Formula & Symmetry & System & Method & Result \\
\hline
hematite (ferric oxide) & - & (0001) facet, slab thickness = 8.8 Å & r2SCAN & mean NN distance 1.873 Å; film thickness measured between the outermost atomic centers 8.098 Å; shortest interatomic distance 1.806 Å \\
SnO2 (tin dioxide) & - & (100)-oriented film, ~7 Å thick, outermost O replaced by S & PBE & mean NN distance 2.151 Å; vertical distance between the top and bottom atoms 8.153 Å; nearest-neighbor distance between a substituted site and the rest of the film 2.390 Å \\
NiCu5 & P2/m & (001) surface, 18.7 Å film & PBE & mean NN distance 2.529 Å; film thickness measured between the outermost atomic centers 16.65 Å; shortest interatomic distance 2.513 Å \\
MgAg(11-20) surface & R-3m & slab thickness = 7.5 Å & LDA & mean NN distance 2.777 Å; film thickness measured between the outermost atomic centers 6.324 Å; shortest interatomic distance 2.690 Å \\
TiSnO4 & I-4m2 & (100) surface, 5.8 Å film & PBEsol & mean NN distance 1.917 Å; film thickness measured between the outermost atomic centers 5.097 Å; shortest interatomic distance 1.769 Å \\
SrLaI4(001) surface & C2/c & slab thickness = 9.3 Å & PBE & mean NN distance 3.267 Å; film thickness measured between the outermost atomic centers 8.369 Å; shortest interatomic distance 3.135 Å \\
hcp hafnium(10-10) surface & P6_3/mmc & slab thickness = 8.2 Å & PBEsol & mean NN distance 3.024 Å; film thickness measured between the outermost atomic centers 6.164 Å; shortest interatomic distance 3.022 Å \\
CuAlNCl(11-20) surface & P3m1 & slab thickness = 9.7 Å & PBE & mean NN distance 1.979 Å; film thickness measured between the outermost atomic centers 9.728 Å; shortest interatomic distance 1.777 Å \\